Task: estimate the r2SCANh result for triclinic Sr15PbIn16O40 in P1.
Answer: theoretical E_gap with SO coupling 2.33 eV, calculated density 5.94 g/cm^3 and E_hull (compound itself excluded from the hull) 56 meV/atom

Q: What does DFT-HSE06 give for tetragonal Sc3InS6 in I41/amd?
A: The theoretical E_gap with SO coupling is 1.81 eV.

Task: estimate the r2SCANh result for Bi15O21(BO3) in P1.
Answer: theoretical E_gap with SO coupling 3.37 eV, calculated density 8.07 g/cm^3 and E_hull (compound itself excluded from the hull) 31 meV/atom

Q: What does HSEsol give for tetragonal Ag8Mg16Al7AsTe32 in I-42m?
A: The theoretical E_gap with SO coupling is 1.87 eV, the calculated density is 4.59 g/cm^3 and the E_hull (compound itself excluded from the hull) is 22 meV/atom.